Q: What does r2SCAN+rVV10 give for initially bare Al(110), after adsorbing 1.1 Cl per nm² (0.90 nm² cell)?
A: The pre-modification mean Bader charge of surface Al that becomes bonded to 1 added Cl is -0.07 e, the mean Bader charge of surface Al bonded to 1 added Cl, after modification is 0.80 e, the mean d(Al–Al) of intact back bonds, pre-modification, surface Al receiving 1 added Cl is 2.790 Å and the post-modification average Al–Al back-bond distance (unbroken bonds) at surface Al sites with 1 added Cl is 2.850 Å.

Task: estimate the r2SCAN+rVV10 result for amorphous HfO2 with 6.7 × 10¹⁴ OH cm⁻² originally, after conversion of 5.0 × 10¹⁴ cm⁻² of them to Cl (1.20 nm² cell) (remark: a rebuilt layer, which a real surface needn't reach; one patch of a glass that a learned potential made).
Answer: pre-modification mean Bader charge of surface Hf that becomes bonded to 1 added Cl 2.72 e, mean Bader charge of surface Hf bonded to 1 added Cl, after modification 2.67 e, initial mean bond distance to back-bonded O neighbors, intact bonds, for surface Hf that takes up 1 added Cl 2.146 Å and dbb(Hf–O), mean over intact back bonds, after modification, surface Hf bonded to 1 added Cl 2.155 Å

Task: estimate the r2SCAN+rVV10 result for InGaZnO4 (amorphous, initially clean) + 6.9 H(ads) per nm² (1.16 nm² cell) (remark: a rebuilt layer, which a real surface needn't reach; one patch of a glass that a learned potential made).
Answer: pre-modification mean Bader charge of surface O that becomes bonded to 1 added H -1.25 e, mean Bader charge of surface O bonded to 1 added H, after modification -1.27 e, mean length of the intact back bonds to Ga, In, Zn before the modification (surface O bonded to 1 H of the added atoms) 1.906 Å and mean length of the intact back bonds to Ga, In, Zn after the modification (surface O bonded to 1 H of the added atoms) 1.939 Å

Q: What does r2SCAN+rVV10 give for α-cristobalite SiO2(101) with 4.9 F per nm², after adsorbing 3.7 HF per nm² (1.63 nm² cell) (remark: a rebuilt layer, which a real surface needn't reach)?
A: The pre-modification mean Bader charge of surface O that becomes bonded to 1 added H is -1.68 e, the mean Bader charge of surface O bonded to 1 added H, after modification is -1.47 e, the initial mean bond distance to back-bonded Si neighbors, intact bonds, for surface O that takes up 1 added H is 1.613 Å and the dbb(O–Si), mean over intact back bonds, after modification, surface O bonded to 1 added H is 1.609 Å.